orthorhombic PtCuPTe2 (Cmc21) | HSE06 | calculated band gap 0.00 eV